Calculated properties

With HSE03, we obtain for V_{Ba}^{0} (site 1 of 2) in RuMoSr2Ba2O8 (space group Amm2) (calculated in a cell of 28 atoms) a calculated energy gap between occupied and unoccupied states of 0.643 eV, a M_tot per cell of 2 μ_B and a highest spin magnetic moment among all atomic sites of 0.627 μ_B. With LDA, we obtain for Si substituting for P (site 5 of 6) in beta-RuP4 (space group P-1) (4.17% Si) a calculated energy gap between occupied and unoccupied states of 0.000 eV. Calculations on Ga substituting for In (site 2 of 3) in In6As5N (space group P31m) (1 in 18) with AM05 yield a calculated energy gap between occupied and unoccupied states of 0.000 eV. Calculations on F_{S} in 2H-WS2 (space group P6_3/mmc) (+2.4% (0001) epitaxial strain, dopant fraction 1/16) with r2SCAN+rVV10 yield a calculated energy gap between occupied and unoccupied states of 0.000 eV. With PBE+D3, we obtain for In_{Cd} (site 2 of 2) in Zn2CdO3 (space group P3m1) (1 of 6 replaced) a calculated energy gap between occupied and unoccupied states of 0.000 eV. Calculations on SiGe (space group R-3m) with GFN1-xTB (tight binding) yield a calculated energy gap between occupied and unoccupied states of 0.121 eV. Calculations on Mn_{Cu} in chalcostibite CuSbS2 (space group Pnma) (1 of 8 replaced) with GGA-PBEsol yield a calculated energy gap between occupied and unoccupied states of 0.000 eV. Calculations on GaAlIn2As3Sb (space group Pmm2) with GGA-PBEsol yield a calculated energy gap between occupied and unoccupied states of 0.115 eV. With r2SCAN+rVV10, we obtain for PbAl2SnO6 (space group R3) a calculated energy gap between occupied and unoccupied states of 1.604 eV. Calculations on V_{Si}^{0} (site 5 of 5) in SnGeSi14 (space group P-42m) (calculated in a cell of 32 atoms) with mBJ yield a calculated energy gap between occupied and unoccupied states of 0.000 eV. Calculations on P_{Se} (site 1 of 3) in Sb2As2Se3Te3 (space group Cm) (1 of 9 replaced) with PBE+D3 yield a calculated energy gap between occupied and unoccupied states of 0.000 eV. With LDA, we obtain for V_{S}^{0} (site 2 of 2) in Mo4S2Se3Te3 (space group P3m1) (calculated in a cell of 36 atoms) a calculated energy gap between occupied and unoccupied states of 0.000 eV.